Computed values

* Be4TeS3 in Pm, no. 6: DFT-LDA (remark: doubtful: it includes the strain energy of another functional's geometry) energy of mixing from BeTe and BeS in the R-3m structure 42.34 meV/atom